First-principles data

Formula & System & Functional & Remark & Energy of substitutional Ni relative to the lowest-energy Ni configuration there [eV] & E(Ni_Rh + V_Rh pair) − E(most stable Ni state there) [eV] & E(Ni interstitial or interstitialcy) − E(most stable Ni state there) [eV] \\
\hline
Ni diffusion along the coincidence interface of Rh(111) with Al-terminated α-Al2O3(0001) & matched at 3:1 surface cells, rotated by 30°, Al2O3 strained by -2.2% and -2.2% & RPBE & the same calculation in r2SCAN missed its lab check; an idealized interface; the cell's two interfaces act on each other across the thin layer & 0.00 & 0.84 & 1.29 \\